Formula & Symmetry & Method & Remark & Average DOS within approximately ±0.2 eV of the Fermi level [states/eV per atom] \\
\hline
TiCo$_2$Be & Fm-3m & PBE & doubtful & 0.167 \\
BaCu & P6$_3$/mmc & PBE & - & 0.649 \\